Calculated properties

We ran hybrid DFT (HSE06) on Pb₄MgTeSe₄ (space group I4/m) and found that its calculated min. direct gap is 1.570 eV.